First-principles data

At the r2SCAN+rVV10 level, single magnesium adatom on an unsupported perfect monolayer of h-BN (remark: not checked against measurements) shows an out-of-plane migration barrier through the layer from the landing site of 6.58 eV.

At the r2SCAN+rVV10 level, one Cs atom on a free-standing 1H-MoS₂ monolayer with a top-bottom S vacancy pair at the closest possible separation (remark: not checked against measurements; assumes that the spin changes freely) shows an out-of-plane migration barrier through the layer from the landing site of 8.68 eV.

At the RPBE on r2SCAN+rVV10 geometries level, isolated Nb atom on defective free-standing ML 1T-PtSe₂ (one V_Se, upper Se sublayer) (remark: not checked against measurements; from below, a trap on the path costs more to leave; assumes that the spin changes freely) shows an Ea for penetration of the sheet from above, from the landing site of 2.66 eV and a penetration barrier from below, relative to the landing site of 0.07 eV.

According to RPBE on r2SCAN+rVV10 geometries, one Mo atom on free-standing graphene with a single C vacancy, at 6% biaxial tension (remark: not checked against measurements; leaving the opening costs more) has an out-of-plane migration barrier through the layer from the landing site of 2.00 eV.

At the RPBE on r2SCAN+rVV10 geometries level, isolated Zn atom on free-standing monolayer h-BN with a tetravacancy (one N and its 3 neighbours removed) whose 6 rim sites are occupied by O (remark: not checked against measurements) shows an out-of-plane migration barrier through the layer from the landing site of 1.86 eV.

At the rev-vdW-DF2 on r2SCAN+rVV10 geometries level, Ir adatom on freestanding h-BN monolayer with a B vacancy, biaxially stretched by 6% (remark: not checked against measurements; leaving the opening costs more) shows an out-of-plane migration barrier through the layer from the landing site of 0.73 eV.

According to rev-vdW-DF2 on r2SCAN+rVV10 geometries, isolated Sb atom on defective free-standing ML 1T-HfSe₂ (one V_Se, upper Se sublayer) (remark: not checked against measurements; may not be converged) has an Ea for penetration of the sheet from above, from the landing site of 3.52 eV and a penetration barrier from below, relative to the landing site of 1.11 eV.

At the rev-vdW-DF2 on r2SCAN+rVV10 geometries level, one Sr atom on free-standing monolayer h-BN with a single B vacancy whose 3 rim atoms are replaced by O (remark: not checked against measurements) shows an out-of-plane migration barrier through the layer from the landing site of 3.89 eV.

According to HSE06+rVV10 on r2SCAN+rVV10 geometries, one Pt atom on free-standing 1L 1H-MoS₂ with a 21.8°-misoriented 5-7 tilt boundary with Mo-Mo bonds (remark: not checked against measurements; leaving the opening costs more) has an out-of-plane migration barrier through the layer from the landing site of 1.36 eV.

At the HSE06+rVV10 on r2SCAN+rVV10 geometries level, an isolated Zr atom on suspended single-layer h-BN with a V_B defect whose 3 nearest-neighbour atoms are replaced by O (remark: not checked against measurements; a trap on the path costs more to leave; the highest hop lies on one face, not in the crossing; assumes that the spin changes freely) shows an out-of-plane migration barrier through the layer from the landing site of 1.21 eV.

At the HSE06+rVV10 on r2SCAN+rVV10 geometries level, lone Mo atom on a substrate-free pristine GaS single layer (remark: not checked against measurements; the top is a crossing of two electronic states; a trap on the path costs more to leave; the highest hop lies on one face, not in the crossing; assumes that the spin changes freely) shows an out-of-plane migration barrier through the layer from the landing site of 0.32 eV.

According to HSE06+rVV10 on r2SCAN+rVV10 geometries, isolated Hf atom on defective free-standing ML 1T-ZrS₂ (one V_S, upper S sublayer) (remark: not checked against measurements; may not be converged; a trap on the path costs more to leave; assumes that the spin changes freely) has an Ea for penetration of the sheet from above, from the landing site of 1.35 eV and a penetration barrier from below, relative to the landing site of 2.11 eV.

At the r2SCAN+rVV10 level, one Y atom on a perfect hexagonal SiO₂ bilayer sheet without a substrate (remark: not checked against measurements; the path didn't fully converge; a trap on the path costs more to leave) shows an out-of-plane migration barrier through the layer from the landing site of 1.34 eV.

According to rev-vdW-DF2 on r2SCAN+rVV10 geometries, Zr single atom on pristine 1T-phase ZrS₂ monolayer, free-standing (remark: not checked against measurements) has an out-of-plane migration barrier through the layer from the landing site of 2.22 eV.

According to RPBE on r2SCAN+rVV10 geometries, Rh single atom + V_S(top) in free-standing 1H-MoS₂ monolayer (remark: not checked against measurements) has an Ea for penetration of the sheet from above, from the landing site of 4.99 eV and a penetration barrier from below, relative to the landing site of 3.52 eV.

At the rev-vdW-DF2 on r2SCAN+rVV10 geometries level, single aluminum adatom on an unsupported perfect monolayer of h-BN (remark: not checked against measurements) shows an out-of-plane migration barrier through the layer from the landing site of 5.66 eV.